## Ba2MgAu in P4/mmm
r²SCAN+SOC results
formation energy: -0.39 eV/atom

## Hf5 N7 V1 Zr1 in R3m
r2SCAN results
remark: not the ground state; doubtful: it includes the strain energy of another functional's geometry
formation energy: -1.85 eV/atom